Calculated properties

- elementary step *RuF5 + *SiH3 → *RuF4 + *SiH3F on the Ru(0001) surface: rev-vdW-DF2 (remark: this method missed its lab check; a lower path, on which other bonds change too, may exist; a reactant or product has no intact minimum; further bonds break past the saddle) ETS − EIS, with the reactants adsorbed separately as the initial state 0.87 eV
- elementary step CH3CH(CH3)O* + NH3* → CH3CH(CH3)OH* + NH2* on N/Ti-terminated TiN(100): optB88-vdW//rev-vdW-DF2 (remark: the same calculation in rev-vdW-DF2 missed its lab check; the saddle has no imaginary mode on a rigid slab; the top lies below the separated reactants or products) ETS − EIS, with the reactants adsorbed separately as the initial state 0.77 eV
- surface reaction BCl* + H* → HCl* + B* on the Rh(211) surface: rev-vdW-DF2 (remark: this method missed its lab check; freeing the products takes more than this barrier; probably too high; only an estimate, as no saddle converged; a reactant or product has no intact minimum) ETS − EIS, with the reactants adsorbed separately as the initial state 1.20 eV
- the reaction Ir(Cp)* + H* → Ir* + CpH* on Ir(211): optB88-vdW//rev-vdW-DF2 (remark: the same calculation in rev-vdW-DF2 missed its lab check; the saddle is mainly another motion than the bond's breaking) ETS − EIS, with the reactants adsorbed separately as the initial state 1.50 eV
- the reaction (EtCp)* + O* → cyclo[C(CHCH3)CHCHCHCH]* + OH* on Co(0001): RPBE//rev-vdW-DF2 ETS − EIS, with the reactants adsorbed separately as the initial state 1.38 eV
- reaction Ni(EtCp)* + H* → Ni* + EtCpH* on Si-terminated NiSi2(111), EtCpH: 1-ethylcyclopentadiene: optB88-vdW//rev-vdW-DF2 (remark: the same calculation in rev-vdW-DF2 missed its lab check; the path may rise further; only an estimate, as no saddle converged) ETS − EIS, with the reactants adsorbed separately as the initial state 1.35 eV
- reaction Hf(N(CH3)2)N* + H* → HfN* + HN(CH3)2* on Hf/N-terminated HfN(100): rev-vdW-DF2 (remark: this method missed its lab check; the program warned about an electronic state; the saddle is only one stage's, and another may be higher; DFT didn't follow the whole path) ETS − EIS, with the reactants adsorbed separately as the initial state 1.73 eV
- reaction Al(CH3CH(CH2)CH3)* + H* → Al* + CH3CH(CH3)CH3* on Al-terminated RuAl(100): rev-vdW-DF2 (remark: this method missed its lab check; a lower minimum lies just before the saddle) ETS − EIS, with the reactants adsorbed separately as the initial state 1.33 eV
- reaction MoOCl4* + Si* → MoOCl3* + SiCl* on Si-terminated hexagonal MoSi2(10-11): rev-vdW-DF2 (remark: this method missed its lab check) ETS − EIS, with the reactants adsorbed separately as the initial state 0.71 eV
- the reaction cyclo[C(O)CH2CHCHCHCHCHCH]* + O* → cyclo[C(O)CHCHCHCHCHCHCH]* + OH* on Cu(111): rev-vdW-DF2 (remark: this method missed its lab check) ETS − EIS, with the reactants adsorbed separately as the initial state 0.70 eV
- step in which adsorbed MoO2Br2 and adsorbed Zn react to give adsorbed MoO2Br and adsorbed ZnBr on Mo(110): optB88-vdW//rev-vdW-DF2 (remark: the same calculation in rev-vdW-DF2 missed its lab check; only an estimate, as no saddle converged) ETS − EIS, with the reactants adsorbed separately as the initial state 1.31 eV
- the reaction TiCl4* + H* → TiCl3* + HCl* on Al-terminated γ-TiAl(110): r2SCAN+rVV10//rev-vdW-DF2 (remark: the same calculation in rev-vdW-DF2 missed its lab check; the energy of spin polarization is rev-vdW-DF2's; the slab's lower magnetic state isn't used) ETS − EIS, with the reactants adsorbed separately as the initial state 2.45 eV